Simulation summary

[OFR2] Sn4SiGe3 [Pmm2]: near-Fermi-level density of states (DOS, window half-width ≈ 0.2 eV) = 0.087 states/eV per atom
[SevenNet-l3i5 (machine-learned potential)] Hf3Pt [Pm-3n] (remark: without LO-TO splitting): maximum zone-center phonon frequency (no LO-TO splitting) = 183 cm^-1
[DFT-r2SCAN] CdPbSeTe [P4/nmm], P = 3 GPa: volumetric strain = -5.747 %
[rVV10] C22H12N2O2S [P-1] (remark: doubtful): electron effective mass = 4.92 mₑ